First-principles data

Q: What does DFT-r2SCAN give for Nb2FeAl3 (P6_3/mmc, no. 194)?
A: The max. atomic moment is 2.32 μ_B, the μ_0M_s is 0.00 T, the magnitude of the spin polarization at the Fermi level is 0.00 % and the magnetic energy difference ΔE = E_other − E_FM (lowest-energy other order) is -78 meV per magnetic atom.

Q: What does PET-MAD corrected by r²SCAN, by classical dynamics at 300 K give for Ta2B (I4/m, no. 87) (temperature: 1500)?
A: The coefficient of linear thermal expansion (CLTE) at room temperature from MD simulations using a DFT-corrected machine-learning potential is 5.8 ppm/K.

Q: What does r²SCAN+rVV10 give for LiWIn26P26 (F-43m, no. 216)?
A: The volume per atom is 25.6 Å³ per atom.

Task: estimate the DFT (LDA) result for AgBi2Te4 (R-3m, no. 166).
Answer: bulk modulus B 55 GPa

Q: What does HSE06+D3 give for BiInF8 (C2/m, no. 12)?
A: The volume per atom is 18.0 Å³ per atom.

Task: estimate the DFT-r2SCAN result for In2Hf2Ta2N3 (P-3m1, no. 164).
Answer: volume per atom 14.6 Å³ per atom

Q: What does DFT-r2SCAN give for CsSc2Se3 (P-3m1, no. 164)?
A: The magnetization M is 0.00 Bohr magnetons per atom.

Task: estimate the r²SCAN+U result for the (111) surface plane of Cd2V2O7 (Fd-3m, no. 227) (remark: perhaps lowered by a distortion).
Answer: surface energy 1.17 J/m²

Task: estimate the DFT-r2SCAN result for Li2MnN (P6/mmm, no. 191).
Answer: density 3.06 g/cm3, E_hull (compound itself excluded from the hull) 0 meV per atom, cohesive energy E_c 3.30 eV atom⁻¹ and electronic density of states at the Fermi level N(E_F) 0.14 per eV per atom

Task: estimate the r²SCAN+DMFT at 600 K with a fixed double counting, paramagnetic result for MnScN (P4/nmm, no. 129) (double counting: fixed, kelvin: 600).
Answer: paramagnetic DMFT band gap 0.0 eV, max. long-lived local moment m_z (DMFT, PM phase) 2.83 μ_B and largest DMFT instantaneous on-site magnetic moment (z component) 3.21 μ_B

Q: What does r²SCAN+D4 give for the (001) surface plane of Cu2TaS4 (I-42m, no. 121)?
A: The vacuum work function is 6.05 eV.

Task: estimate the DFT-r2SCAN result for Ca2Y2O5 (Cmcm, no. 63).
Answer: self-trapping energy of the hole polaron 0.72 eV and hole polaron level depth (ε_pol − E_VBM) 1.90 eV